antifluorite K2OsBr6, +2% uniaxial strain along [001] / DFT (PBEsol) / density: 4.641 g/cm³ / mean distance to the nearest neighbour: 2.722 Å / shortest distance from Br to its first shell of neighbours: 2.473 Å / longest distance from Br to its first shell of neighbours: 2.481 Å / mean transverse strain: -0.670 %
cubic Rb2TaNbO6 (space group Fm-3m), at 2.5 GPa / DFT-LDA / lattice constant a: 7.966 Å / density: 7.105 g/cm³ / mean distance to the nearest neighbour: 2.156 Å / mean distance from the Rb site to its 12 nearest neighbours: 2.816 Å
cubic Ir3In (space group Pm-3m) / AM05 / volume: 15 Å³/atom
monoclinic Ge6SiC5 (space group Cm), at 12 GPa / LAK / density of states within about 0.4 eV of the Fermi level: 0.153 states/eV per atom